## Ca6SbAs2I3 (C2/m)
r²SCAN+rVV10 results
5s orbital population per Sb atom (occupied states): 1.7
VBM-referenced center of mass of the occupied Sb 5s partial DOS: -7.77 eV
5p orbital population per Sb atom (occupied states): 5.1
VBM-referenced center of mass of the occupied Sb 5p partial DOS: -0.69 eV
4s orbital population per As atom (occupied states): 1.8
VBM-referenced center of mass of the occupied As 4s partial DOS: -9.18 eV

## Na3SrEu2Bi3 (Amm2)
r²SCAN+rVV10 results
5d orbital population per Eu atom (occupied states): 1.3
4f orbital population per Eu atom (occupied states): 7.0
VBM-referenced center of mass of the occupied Eu 4f partial DOS: -0.13 eV
6s orbital population per Bi atom (occupied states): 1.7
VBM-referenced center of mass of the occupied Bi 6s partial DOS: -10.55 eV
6p orbital population per Bi atom (occupied states): 4.4